Calculated properties

| formula | symmetry | theory | volumetric mass density [g cm⁻³] | formation energy with respect to competing phases [meV atom⁻¹] | cohesion energy [eV per atom] |
|---|---|---|---|---|---|
| Be1 Ge2 N4 Zn1 | P-42m, tetragonal | r²SCAN+rVV10 | 5.63 | 63 | 4.66 |
| Cd1 Ge1 Na2 S4 | Pc, monoclinic | GGA-PBE | 2.85 | 5 | 3.16 |